Calculated properties

Ti2AlC (R3m, #160) was studied in DFT (PBEsol), where its formation energy equals -0.75 eV per atom.